Calculated properties

Crystal  Symmetry  System  Theory  Remark  Result
SnAl₂HfO₆ (tin aluminum hafnium oxide)  P4/mmm, #123  under an applied pressure of 6 GPa  GGA-PBE  -  orientationally averaged effective hole mass (harmonic average) 0.377 m_e
Al₃PAs₂  Imm2, #44  -  GGA-PBE  -  orientationally averaged effective hole mass (harmonic average) 0.284 m_e
W₃SeO₁₂  Pmm2, #25  -  r²SCAN  doubtful  orientationally averaged effective hole mass (harmonic average) 1.614 m_e
Pb2HfZrO6  P4/mmm  -  GGA-PBE  doubtful  orientationally averaged effective hole mass (harmonic average) 0.450 m_e
ordered Si₀.₅Ge₀.₅  Cm, #8  +1.2% biaxial strain parallel to (001)  GGA-PBEsol  doubtful: the gap is so narrow that the bands may be inverted  orientationally averaged effective hole mass (harmonic average) 0.124 m_e
ordered Al₀.₅Ga₁.₅O₃  Cm, #8  -1% biaxial strain parallel to (010)  GGA-PBE  doubtful  orientationally averaged effective hole mass (harmonic average) 3.138 m_e
orthorhombic ZnGeN₂  -  +4.5% (001) biaxial strain, out-of-plane dimension fixed  GGA-PBEsol  -  orientationally averaged effective hole mass (harmonic average) 0.333 m_e; strain energy 55.48 meV/atom; average in-plane stress (tensile positive) 16.14 GPa
YGaN₂ (yttrium gallium nitride)  Cm, #8  -  GGA-PBEsol  -  orientationally averaged effective hole mass (harmonic average) 0.657 m_e
Cd₂SnS₃ (cadmium tin sulfide)  P3̄m1, #164  -  r²SCAN  doubtful: the gap is so narrow that the bands may be inverted  orientationally averaged effective hole mass (harmonic average) 0.508 m_e
α-Si₃N₄  P31c, #159  +0.8% biaxial strain parallel to (0001)  LDA  -  orientationally averaged effective hole mass (harmonic average) 1.317 m_e; strain energy 1.922 meV/atom; average in-plane stress (tensile positive) 3.861 GPa
ordered Sc₀.₅In₀.₅N  Pmn2₁, #31  +0.8% axial strain in the [001] direction  GGA-PBEsol  -  orientationally averaged effective hole mass (harmonic average) 1.077 m_e; strain energy 0.201 meV/atom; σ (uniaxial, tension positive) 0.584 GPa
KLaSiS₄  P2₁/m, #11  -1% axial strain in the [100] direction  r²SCAN  doubtful  orientationally averaged effective hole mass (harmonic average) 0.720 m_e
ZrGeSiO₆  P2, #3  -  GGA-PBE  doubtful  orientationally averaged effective hole mass (harmonic average) 2.658 m_e
R-Nb₂O₅  C2/m, #12  +1% axial strain in the [100] direction  PW91  -  orientationally averaged effective hole mass (harmonic average) 2.081 m_e; strain energy 0.739 meV/atom; σ (uniaxial, tension positive) 1.720 GPa
MgCdSnGeO₆  R3, #146  -1.5% biaxial strain parallel to (0001)  r²SCAN  -  orientationally averaged effective hole mass (harmonic average) 1.829 m_e; strain energy 6.501 meV/atom; average in-plane stress (tensile positive) -6.127 GPa
Al4HfTiO10  Amm2  -  r²SCAN  -  orientationally averaged effective hole mass (harmonic average) 1.071 m_e
Ba₂ZnS₃ (barium zinc sulfide)  Pnma, #62  -1.5% biaxial strain parallel to (001)  GGA-PBE  -  orientationally averaged effective hole mass (harmonic average) 0.774 m_e; strain energy 3.238 meV/atom; average in-plane stress (tensile positive) -1.218 GPa
Cs2SnBrClI4  I4mm  +1.5% biaxial strain in the (001) plane  MS2  doubtful  orientationally averaged effective hole mass (harmonic average) 0.935 m_e
AlBN2  P3m1  -3% uniaxial strain along [11-20], other dimensions held  PBEsol+D3(BJ)  -  orientationally averaged effective hole mass (harmonic average) 0.870 m_e; strain energy 11.18 meV/atom; σ (uniaxial, tension positive) -15.20 GPa
Hf₂SnGeO₈  Cm, #8  -  mBJ  doubtful  orientationally averaged effective hole mass (harmonic average) 8.717 m_e
Al₆P₅As  P3m1, #156  -  r2SCAN+rVV10  -  orientationally averaged effective hole mass (harmonic average) 0.408 m_e
Bi₂PbSnO₆ (bismuth lead tin oxide)  R3̄, #148  -  rSCAN  doubtful  orientationally averaged effective hole mass (harmonic average) 0.949 m_e
HfGe₂SiO₈  Pm, #6  -  GGA-PBEsol  doubtful  orientationally averaged effective hole mass (harmonic average) 1.588 m_e
CdZn₃S₂Se₂  P3m1, #156  -3.6% (0001) biaxial strain, out-of-plane dimension fixed  GGA-PBE  -  orientationally averaged effective hole mass (harmonic average) 0.344 m_e; strain energy 28.06 meV/atom; average in-plane stress (tensile positive) -5.551 GPa
HgZnS2  P63mc  -  GGA-PBEsol  -  orientationally averaged effective hole mass (harmonic average) 0.165 m_e; Hill-averaged shear modulus GH 22.30 GPa; VRH Young's modulus 60.18 GPa; elastic stiffness c11 91.54 GPa; elastic stiffness c12 50.83 GPa
NaLiSO₄  P6₃, #173  -  GGA-PBE  -  orientationally averaged effective hole mass (harmonic average) 3.199 m_e
SnSSe  P-3m1  +1.5% biaxial strain in the (0001) plane  LDA  doubtful  orientationally averaged effective hole mass (harmonic average) 0.475 m_e
AlYO₃ (aluminum yttrium oxide)  P3m1, #156  under an applied pressure of 10 GPa  GGA-PBEsol  -  orientationally averaged effective hole mass (harmonic average) 1.226 m_e
ordered Mg₀.₂₅Zn₀.₇₅Se  R3m, #160  -  GGA-PBEsol  -  orientationally averaged effective hole mass (harmonic average) 0.266 m_e
Pb₂NiWO₆ (lead nickel tungsten oxide)  Fm3̄m, #225  -  GGA-PBEsol  doubtful  orientationally averaged effective hole mass (harmonic average) 0.718 m_e
Mg₂ZnO₃ (magnesium zinc oxide)  C2/m, #12  -3% biaxial strain parallel to (010)  GGA-PBE  -  orientationally averaged effective hole mass (harmonic average) 1.348 m_e; strain energy 19.86 meV/atom; average in-plane stress (tensile positive) -11.01 GPa
ordered AlSe₀.₅S₀.₅  P6̄m2, #187  -  PBE+D3  -  orientationally averaged effective hole mass (harmonic average) 0.518 m_e; Hill-averaged shear modulus GH 19.94 GPa; VRH Young's modulus 50.33 GPa; elastic stiffness c11 102.1 GPa; elastic stiffness c12 26.70 GPa